Computed values

| Crystal | Space group | Case | Functional | Remark | Result |
|---|---|---|---|---|---|
| ZrN | Fm-3m, cubic | self-supporting film (orientation (100), thickness 0.46 nm), 2 ML thick | r2SCAN meta-GGA | - | relaxed interlayer spacing (layers 1 and 2 from the top) 2.231 Å |
| an adatom of Mo on free-standing monolayer 2H-MoSe2 | - | - | r²SCAN+rVV10+SOC | the same atoms are lower as another defect; such values missed their lab check | transition level above valence band (+1/0) 0.72 eV; transition level below conduction band (+1/0) 0.74 eV; transition level relative to the vacuum level (+1/0) -4.76 eV; transition level above valence band (0/-1) 1.27 eV; transition level below conduction band (0/-1) 0.19 eV; transition level relative to the vacuum level (0/-1) -4.21 eV |
| dissociation of adsorbed Al(C2H5)Cl into Al(C2H5)* and Cl* on Al-terminated θ-CuAl2(001) | - | - | RPBE//rev-vdW-DF2 | - | activation barrier from the adsorbed reactant 0.35 eV |
| Al at the [1-210](10-12) STGB in hcp Ru (tilt axis [1-210], boundary plane (10-12)) | - | Γ = 1/0.69 atoms/nm² | DFT (PBEsol) | only its sign in r2SCAN was checked against measurements | Rice-Wang change in the work of separation per solute atom (negative if embrittling) (solute at its most stable site on either fracture surface) -0.69 eV |
| product complex of the gas-phase reaction WF6 + Si(OH)(OSiH3)3 → W(OSi(OSiH3)3)F5 + HF | - | singlet; second reactant: a molecular model of a lone silanol; surface modeled: silica | ωB97M-V//ωB97X-D3(BJ) | not checked against measurements | enthalpy at 298 K relative to the separated reactants -41.4 kJ/mol |
| amorphous gallium zinc oxide with an atomic Ga:Zn ratio of 2:1 | - | Ga atom (bonded to 5 O; 3.85 Å from the defect) at an O vacancy holding one H (charge -1; as H on metal; the missing O was bonded to 2 Ga and 2 Zn; nearest metals Ga at 1.1 Å, Ga at 1.7 Å, Zn at 2.5 Å, Ga at 3.2 Å and Zn at 3.4 Å) | r2SCAN meta-GGA | such values missed their lab check; a learned potential made the glass; metals trap two of the electrons, and in HSE06 such forms are almost never as stable as charge +1; includes a lasting rearrangement of the glass; the sign means little, as η is near 1 | quadrupole coupling C_Q of ⁷¹Ga -6.1 MHz; field-gradient asymmetry η 0.99 |
| the first transition state in the aqueous cleavage of the Si-O bond of Si(NH2)3-OSiH3 (a cluster model of silicon oxynitride) by OH⁻ | - | 3 further explicit waters, etchant at 1 mol/L, associative path; at this point: Si-O forms and H transfer | ωB97M-V/SMD//B3LYP-D4 | - | Si-O Wiberg bond order (bond to the leaving group) 0.63; intrinsic atomic orbital charge on the central Si 1.76 e; intrinsic atomic orbital charge on the leaving O -1.03 e; Si-O Wiberg bond order (forming bond) 0.20 |
| Si | - | Au_Si-H_i pair, total magnetization (μB): 2 for q = 0, 1 for q = -1 | r2SCAN meta-GGA | the spin is unsure; one vibration describes it poorly; the carrier moves to other atoms on the way, and a lower barrier may exist; such barriers missed their lab check, and real ones can be far lower | Marcus capture barrier (electron capture at charge 0) 0.07 eV |
| ZnSe | F-43m, cubic | Co substituting for Zn at an intrinsic stacking fault (ISF) on (111), net charge 0 e | r2SCAN meta-GGA | - | magnetic moment of Co (on the site nearest the fault plane) 2.47 μB; magnetic moment of Co (far from the fault) 2.47 μB |
| bare (101) surface of anatase TiO2 | - | ordered monolayer of the phosphonic acid C2H7O3P (R-PO(OH)2 → RPO3H* + H*, R = ethyl, H* on a surface anion), 3.45 molecules per square nanometre, with 2 in the computational cell | BEEF-vdW on rev-vdW-DF2 geometries | not checked against measurements | reaction energy per molecule (from the uncoated surface and the gas, negative if favourable) -1.78 eV |
| InCl3 adsorbed on the hydrogen-terminated Si0.5Ge0.5(100) surface with a (2×1) dimer reconstruction and a single H on each dimer atom | - | coverage 0.82 per nm², reacted: its In on 1 Ge, 1 of its Cl on 1 Si, inserted into a surface bond, and in the surface 1 Ge-Si bond opened | ωB97M-V//r²SCAN+rVV10 | not checked against measurements; one random arrangement of the alloy; counts from the monomer, though the vapour can be largely dimers; other products may be lower | reactive adsorption energy from the gas (negative if exothermic) -1.20 eV |
| Pd | Fm-3m, cubic | Cl bound to a monovacancy, equilibrated vacancies, P_Cl2 = 1 bar, provided no compound phase forms | RPBE on rescaled r²SCAN geometries | not checked against measurements; run without spin, though r2SCAN would give the crystal moments | log10 of the solubility in Cl atoms per host atom (100 °C) -24.4; log10 of the solubility in Cl atoms per host atom (400 °C) -14.7; log10 of the solubility in Cl atoms per host atom (800 °C) -10.2 |
| gas-phase DEA reaction RuO2 + e⁻ → RuO + O⁻ | - | - | CCSD(T)//ωB97X-D3(BJ) | not checked against measurements; some of this molecule's thresholds have a large triples correction | thermochemical threshold energy at 0 K 4.13 eV |
| one N atom replacing one O atom in amorphous In-Ga oxide (In:Ga atomic ratio 2:1) | - | O site with d(O–Ga) = 1.90 Å and d(O–In) = 2.03, 2.18 Å in the defect-free cell | HSE06 hybrid DFT | a learned potential made the glass; not checked against measurements, and a related check on crystals missed; a single hole may be bound too weakly; one site in one model | transition level below conduction band (+1/0) 0.14 eV; transition level below conduction band (0/-1) 0.04 eV; transition level above valence band (+1/0) 2.25 eV; transition level above valence band (0/-1) 2.35 eV |
| fcc-Rh(100) with post-deposition-annealed Cl, 4.3 atoms/nm² placed at random | - | ensemble average over 2 supercells, each 116 Å² in surface area | r2SCAN meta-GGA | not checked against measurements | fraction of reflected electrons that keep their in-plane wavevector 0.39; fraction of electrons reflected into another band 0.45 |
| cyclo[CH2CH2CH2CH2CH2CH2] adsorbed on Mo/N-terminated β-Mo2N(001) | - | - | detailed balance with unit sticking on rev-vdW-DF2 | this method missed its lab check on binding energies | log10 of the desorption rate constant in s⁻¹ (200 °C) 8.3; log10 of the desorption rate constant in s⁻¹ (300 °C) 9.5; log10 of the desorption rate constant in s⁻¹ (400 °C) 10.3 |